Simulation summary

the reaction MoO2(acac)2* → MoO2(acac)* + acac* on Mo(110) precovered with 9.1 NH per nm², 1.75 nm² cell, acac: acetylacetonate | r²SCAN+rVV10//rev-vdW-DF2 (remark: the same calculation in rev-vdW-DF2 missed its lab check on clean surfaces' barriers; the layer has a lower arrangement that the search missed; the barrier may be too high, as the path starts above the reactants' lowest state; the layer rearranges into a higher form than its reference, and a lower one may exist; any barrier to entering the layer is left out; only an estimate, as no saddle converged) | apparent activation barrier, referenced to the gas-phase reactant: -2.99 eV
bare β-Ga2O3(010), C atom (in C2H6N; bonded to 3 H and N; C-N 1.46 Å) of reacted SiH(NMe2)3 (split into C4H12N2Si (on Ga and O), H (on Ga) and C2H6N (on Ga)), coverage 0.73 per nm² | r²SCAN ΔSCF on r²SCAN+rVV10 geometries (remark: not checked against measurements; the surface is metastable, as it has a lower form; other products may be lower) | ΔE_B(C 1s) relative to gas-phase 3DMAS (C bound to 3 H and N): -0.61 eV | initial-state C 1s CLS (ref.: C bonded to 3 H and N in gas-phase TDMAS, SiH(NMe2)3): 0.57 eV | screening part of the carbon 1s chemical shift, ref. C bound to 3 H and N in gaseous 3DMAS: -1.18 eV
a-InGaZnO₄ (6.9 OH/nm²), N atom (bonded to H, C and Si, and to Ga of the surface) of intact adsorbed SiH2(NHtBu)2, coverage 0.43 × 10¹⁴ cm⁻² | r²SCAN ΔSCF on r²SCAN+rVV10 geometries (remark: its lab check passed, but had no case like this; one small patch, and a learned potential made the glass; the surface is metastable, as it has a lower form; a bond of the surface opens) | E_B(N 1s) (adsorbate-free surface E_vac = 0, calibrated to one experimental line): 403.64 eV
zinc-blende CdTe (space group F-43m), Os on Cd's site, net spin 2 μB at charge 0 and 3 μB at charge -1 | DFT-r2SCAN (remark: the spin is unsure; such values missed their lab check) | luminescence band width at 0 K for capture of a hole by the defect with charge -1: 0.10 eV
interstitial O atom near the interface of a SiO₂ layer on Si(110), 0.3 Å into the amorphous SiO2 from interface 1, bonded to 2 Si at charge 0 | DFT-HSE06 (remark: one site in one model; shallow levels aren't counted; the defect moves or rebonds away from this site) | equilibrium charge state for any Fermi level position in the Si gap: 0.00 e
the reactant complex of the gas-phase silylation IrCl3 + SiH2Cl2 → Ir(SiHCl2)Cl2 + HCl, triplet | PBE0-D3(BJ)//ωB97X-D3(BJ) (remark: not checked against measurements; strong spin-orbit coupling is left out) | H_rel (298 K, separated reactants as zero): -116.6 kJ/mol
interstitial H near the interface of amorphous Al2O3 on β-Ga2O3(-201), 0.2 Å into the β-Ga2O3 from interface 1, bonded to 1 O at charge +1, bonded to 3 Al at charge -1 | DFT-HSE06 (remark: one site in one model; shallow levels aren't counted; includes a wider rearrangement of the stack) | stable charge across the gap of β-Ga2O3: 1 e
amorphous mixed oxide of indium, gallium and zinc in the atomic proportions 1:3:6, Zn atom (bonded to 4 O; 3.47 Å from the defect) at an O vacancy holding one H (charge +1; as H on metal; the missing O was bonded to 1 Ga and 3 Zn; nearest metals Zn at 1.7 Å, Zn at 2.1 Å, Ga at 2.7 Å, Zn at 2.7 Å and Ga at 3.5 Å) | DFT-r2SCAN (remark: such values missed their lab check; a learned potential made the glass) | ⁶⁷Zn NMR quadrupolar coupling parameter C_Q: 18.6 MHz | asymmetry parameter of the nuclear quadrupole interaction: 0.54
amorphous In-Zn mixed oxide with a molar In-to-Zn ratio of 2:1, O atom (neighbours Zn at 2.09 Å (which has 5 O), Zn at 2.14 Å (5 O), In at 2.22 Å (6 O), In at 2.25 Å (5 O); 2.76 Å from the defect) at an O vacancy with one H 3.6 Å away (charge 0; as H on metal; the missing O was bonded to 3 In; the metals nearest to the vacant site are In at 2.0 Å, In at 2.0 Å, In at 2.7 Å, In at 3.4 Å and In at 3.5 Å) | DFT-r2SCAN (remark: not checked against measurements; a learned potential made the glass; it may ionize in a larger cell; this form is never the stable one in HSE06) | ¹⁷O isotropic hfcc: -39.2 MHz | principal ¹⁷O HFCC (smallest in magnitude): -29.5 MHz | intermediate-magnitude principal value of the ¹⁷O hyperfine tensor: -30.0 MHz | ¹⁷O hyperfine tensor eigenvalue of greatest magnitude: -58.1 MHz
Si₂Cl₆* → 2SiCl₃* step on Si-terminated NiSi₂(111) + 7.8 Cl/nm², A = 1.15 nm² | rev-vdW-DF2 (remark: this method missed its lab check on clean surfaces' barriers; only an estimate, as no saddle converged) | forward activation barrier from the adsorbed reactant: 3.00 eV | apparent activation barrier, referenced to the gas-phase reactant: 2.65 eV
Si(100)-(2×1), with one H on each dimer atom, etch step (*Si)Si(OH)3 + H2O(g) + H2O(g) → *SiH + H2O(g) + Si(OH)4(g) (H2O breaking the last Si-Si back bond, with a second H2O as the proton's relay; once the site has reacted with 2 H2O), 1.18 nm² cell | r²SCAN+rVV10 (remark: the saddle may be that of another motion) | ZPE(TS) − ZPE(adsorbed state): -0.06 eV | zero-point correction to the apparent activation barrier, measured from the separated reactants: 0.15 eV
*PtF₅ → *PtF₄ + *F over Pt(111) | harmonic transition-state theory on RPBE//rev-vdW-DF2 | log10 of the rate constant of the forward reaction in s⁻¹ at 200 °C: 6.8 | log10 of the rate constant of the forward reaction in s⁻¹ at 300 °C: 7.9 | log10 of the rate constant of the forward reaction in s⁻¹ at 400 °C: 8.7 | base-10 logarithm of the per-site reverse rate constant in s⁻¹ at 300 °C and unit coverages: 3.5
Nb₄N₃ (space group I4/mmm, no. 139), vacancy-assisted Ge migration, substituting for Nb, as a complex with a vacant Nb site | optB86b-vdW on r²SCAN geometries (remark: the same calculation in r2SCAN missed its lab check) | E_a for diffusion at constant c_v: 3.07 eV
B₂H₆ on the rutile SnO₂ (110) surface, bare, intact molecule, surface coverage 0.78 nm^-2 | rev-vdW-DF2//r²SCAN+rVV10 (remark: not checked against measurements; depends on the slab's thickness; at best metastable, as a reacted form is lower in r2SCAN+rVV10) | adsorption energy, defined as E(adsorbate/surface) − E(surface) − E(free adsorbate): -0.69 eV
amorphous mixed oxide of indium, gallium and zinc in the atomic proportions 2:1:2, In atom (bonded to 6 O; to 7 O without the defect; 3.44 Å from the defect) at interstitial H (charge -1; as H on metal; nearest metals In at 1.8 Å, In at 2.2 Å, Ga at 2.7 Å, Zn at 2.8 Å and Ga at 2.9 Å) | HSE06 on r²SCAN geometries (remark: such values missed their lab check, which had only other elements; a learned potential made the glass; usually not the lowest form at this charge; the sign means little, as η is near 1) | ¹¹⁵In quadrupole coupling C_Q (eQV_zz/h): -101 MHz
the aqueous oxidation of the Ge-Si bond of Ge(SiH3)F2-SiH3 (a cluster model of SiGe) by HO2⁻, 3 further explicit waters, etchant at 1 mol/L, multistep oxidation | LC-ωPBE-D3(BJ)/SMD//B3LYP-D4 (remark: this method missed its lab check) | Gibbs energy change ΔG for forming the prereaction complex from the separated reactants at 25 °C: 10.9 kJ/mol | free-energy difference at 25 °C (first intermediate, an adduct, minus separated reactants): 8.7 kJ/mol | Gibbs energy of the second transition state relative to the separated reactants (Si-O forms and Ge-O breaks, 25 °C): 15.3 kJ/mol | ΔG_INT2 vs. infinitely separated reactants, intact bond, 25 °C: 21.5 kJ/mol | free energy of the third intermediate referenced to infinitely separated reactants (bond cleaved, no new group in its place) at 25 °C: -20.5 kJ/mol | Gibbs energy of the fourth transition state relative to the separated reactants (Ge-O forms and O-O breaks, 25 °C): 38.6 kJ/mol